Calculated properties

Crystal, System, Method, Remark, "log10 θ_mol,eq (fractional, non-reactive) at 400 °C"
amorphous SiO2 with 4.1×10¹⁴ OH/cm², "MoO2Cl2 adsorbed on a full inhibitor layer of ethanol (bound by EtOH + OH* → C2H5O* + H2O; 3.4 per nm²), less one molecule per cell,, 1.45 nm² supercell, gas pressure 10 Pa", transition-state theory on ωB97M-V//r²SCAN+rVV10, not checked against measurements; one patch of a glass that a learned potential made; the slab has a lower form; with estimated vibrations, -8.0